First-principles data

formula & space group & case & functional & remark & C$_Q$(⁹⁵Mo) [MHz] \\
\hline
GaN & - & interstitial Mo (Mo$_{\mathrm{i}}$), charge +1, spin 1/2, about C3v symmetry, nucleus: Mo with 6 N at 2.25 to 2.36 Å and 6 Ga at 2.30 to 2.69 Å, part of the defect and with the most spin & r2SCAN on HSE06 geometries & not checked against measurements & -3.75 \\
rutile TiO$_2$ & P4$_2$/mnm & Mo atom occupying a Ti lattice site (Mo$_{\mathrm{Ti}}$), charge 0, spin 1, about C2h symmetry, nucleus: Mo with 6 O at 1.97 to 2.05 Å, part of the defect and with the most spin & DD-PBE0 on HSE06 geometries & not checked against measurements & 3.71 \\
zinc-blende SiC & - & Mo atom occupying a Si lattice site (Mo$_{\mathrm{Si}}$), 3C polytype, charge 0, spin 1, about Td symmetry, nucleus: Mo with 4 C at 2.03 Å, part of the defect and with the most spin & PBEsol on HSE06 geometries & not checked against measurements & 0.00 \\